At the PBE level, SrMgHfTiO6 (F-43m) shows a volume of 13 Å^3/atom. According to PBE, Ru3IrCo3 (P3m1) (-1% uniaxial strain along [0001]) has a volume of 13 Å^3/atom.